Calculated properties

cubic Ba2FePtO6 (Fm-3m, cubic) was studied in r2SCAN+U, where its calculated energy band gap equals 0.00 eV.